Calculations on the Ge(Si)-Siᵢ associate in silicon (Si) (charge -1, spin 1/2, about Cs symmetry, nucleus: Si with 3 Si at 2.29 to 2.47 Å and 1 Ge at 2.50 Å, part of the defect, 2.5 Å from the atom with the most spin) with r2SCAN on HSE06 geometries (remark: probably depends on the cell's size; sensitive to the k-mesh; the isotropic part lacks core polarization) yield an isotropic hyperfine constant a(²⁹Si) of -24.1 MHz and a ²⁹Si anisotropic HFCC A_aniso (A∥ = A_iso + 2A_aniso) of -15.3 MHz.